Task: estimate the r²SCAN+rVV10 result for CoAl (110) on top of MgSiN2 (100).
Answer: interlayer distance at the interface 1.73 angstrom

Task: estimate the r2SCAN result for a crystalline Al electrode on amorphous ZrO2, with 2 interfacial O atoms per nm² (remark: a learned potential made the glass).
Answer: work function of the separated electrode 4.470 eV and unrelaxed Wad 3.003 J/m2

Q: What does r²SCAN+rVV10 give for P4/nmm LaOF(001) on Pnnm FeAs2(101)?
A: The W_sep is 0.93 J/m2, the shortest nearest-neighbour distance across the interface is 2.05 angstrom and the interfacial dipole shift is -0.03 eV.

Q: What does a dielectric-dependent hybrid with spin–orbit coupling give for KTaO3/Ba0.5Sr0.5Zr0.5Sn0.5O3 (substrate: PrScO3(001))?
A: The valence band step from Ba0.5Sr0.5Zr0.5Sn0.5O3 to KTaO3 is 0.459 eV, the calculated energy gap of KTaO3 is 3.677 eV and the calculated energy gap of Ba0.5Sr0.5Zr0.5Sn0.5O3 is 6.722 eV.

Q: What does r²SCAN+rVV10 with HSE06 band edges give for 1L-GaTe supported on Pb (111) (remark: this method failed a lab check: a barrier's change between two contacts, against spectra)?
A: The Schottky barrier to the conduction band is 0.43 eV and the Schottky barrier to the valence band is 1.692 eV.

Task: estimate the r²SCAN+rVV10 result for P63/mmc GaS(0001) on R3m MoS2(0001).
Answer: W_sep 0.25 J/m2, shortest nearest-neighbour distance across the interface 3.47 angstrom and interfacial dipole shift -0.07 eV

Task: estimate the r²SCAN with HSE06 band edges result for a film of Pd5B2 on AlP (001) (remark: this method failed its lab check).
Answer: Schottky barrier to the conduction band 0.90 eV and Schottky barrier to the valence band 1.36 eV

Task: estimate the HSE06 with spin–orbit coupling result for AlGaP (Al fraction 0.4375)/AlGaP (Al fraction 0.25) (substrate: Al0.125Ga0.875P(110)).
Answer: conduction band step from Al0.4375Ga0.5625P to Al0.25Ga0.75P 0.124 eV, valence band step from Al0.25Ga0.75P to Al0.4375Ga0.5625P -0.105 eV, calculated energy gap of Al0.4375Ga0.5625P 2.211 eV and calculated energy gap of Al0.25Ga0.75P 2.230 eV

Task: estimate the r²SCAN+rVV10 with HSE06 band edges result for the PtSn2 (110)/PbSe (100) contact (remark: this method failed a lab check: a barrier's change between two metals on one substrate).
Answer: Schottky barrier to the valence band 0.25 eV

Task: estimate the r²SCAN+rVV10 result for a film of TaN (11-20) (P-6m2) on Mo2C (010).
Answer: W_sep 4.84 J/m2, shortest nearest-neighbour distance across the interface 2.06 angstrom and ΔΦ (TaN relative to Mo2C) 0.45 eV

Q: What does HSE06 with spin–orbit coupling give for MgS/SiGe (Ge fraction 0.9375) (substrate: GaAs(110))?
A: The valence band step from Si0.0625Ge0.9375 to MgS is -3.258 eV, the calculated energy gap of MgS is 4.532 eV and the calculated energy gap of Si0.0625Ge0.9375 is 0.736 eV.

Q: What does r²SCAN+rVV10 give for a film of Tm2O3 (110) on InP (110)?
A: The W_sep is 0.75 J/m2, the shortest nearest-neighbour distance across the interface is 2.18 angstrom and the interfacial dipole shift is -1.62 eV.